DFT results

## amorphous indium-gallium oxide (1:2 In:Ga), O atom (neighbours Ga at 1.85 Å (which has 4 O), Ga at 1.86 Å (4 O), In at 2.11 Å (5 O)), defect-free, quenched sample 8, 1 eV broadening, energy scale calibrated to ZnO's measured peak
r²SCAN with a full core hole results
remark: such values missed their lab check; a learned potential made the glass
onset of the O K-edge absorption (where the cross-section reaches 0.25 Mb): 532.82 eV
centroid of the O K-edge absorption (over 528 to 548 eV): 538.70 eV
peak energy of the O K-edge absorption (1st of 4 peaks): 534.7 eV
peak energy of the O K-edge absorption (2nd of 4 peaks): 537.1 eV
peak energy of the O K-edge absorption (3rd of 4 peaks): 542.5 eV
peak energy of the O K-edge absorption (4th of 4 peaks): 547.0 eV

## a-InGaZnO4 cooled at a rate of 3 × 10¹² K/s, O atom (of a hydroxyl; neighbours Zn at 2.05 Å (which has 5 O), Zn at 2.08 Å (5 O), In at 2.34 Å (5 O); H at 0.973 Å; 0.97 Å from the defect) at interstitial H (charge +1; as a hydroxyl; nearest metals Zn at 2.5 Å, Zn at 2.6 Å, In at 2.7 Å, Zn at 2.9 Å and Zn at 3.0 Å), 1 eV broadening, energy scale calibrated to ZnO's measured peak
r²SCAN with a full core hole results
remark: such values missed their lab check; a learned potential made the glass
onset of the O K-edge absorption (where the cross-section reaches 0.25 Mb): 533.34 eV
centroid of the O K-edge absorption (over 528 to 548 eV): 539.18 eV
peak energy of the O K-edge absorption (1st of 2 peaks): 536.5 eV
peak energy of the O K-edge absorption (2nd of 2 peaks): 544.4 eV